First-principles data

At the r²SCAN+rVV10 level, HBr/a-InGaZnO4 (coverage 3.4 nm⁻², clean starting surface) (surface unit cell of 1.16 nm²) (remark: a rebuilt layer, which a real surface needn't reach; one patch of a glass that a learned potential made) shows an average Bader charge, before surface modification, on surface In atoms that receive 1 added Br of 1.84 e, a mean QTAIM (Bader) atomic charge of surface In in the modified surface, 1 added Br attached of 1.88 e, a starting mean length of the surviving In–O back bonds at surface In to which 1 added Br will be bonded of 2.086 angstrom and a mean bond distance from surface In carrying 1 added Br to its back-bonded O neighbours, intact bonds, after modification of 2.136 angstrom.

At the r²SCAN ΔSCF on r²SCAN+rVV10 geometries level, a C atom (in C10H24MoN3; bonded to N and 3 C; one of 2 alike) of the adsorbed product of the step O-H* + Mo(NtBu)2(NMe2)2 → O-Mo(NtBu)2(NMe2)* + HNMe2 on α-cristobalite SiO2(101) with 4.9 single silanols per nm² (coverage 0.61 per nm²) (remark: not checked against measurements; the product may have lower forms) shows a core-level C 1s binding-energy shift (relative to C bonded to N and 3 C in gaseous Mo(NtBu)2(NMe2)2) of 0.24 eV, an initial-state part of the C 1s shift (relative to C bonded to N and 3 C in gaseous Mo(NtBu)2(NMe2)2) of 0.71 eV and a final-state (screening) part of the C 1s shift (relative to C bonded to N and 3 C in gaseous Mo(NtBu)2(NMe2)2) of -0.47 eV.